Computed values

compound & symmetry & theory & hole polaron mass [m_e] \\
\hline
Ba$_2$H$_3$I & P$\bar{3}$m1, No. 164 & r²SCAN & 0.80 \\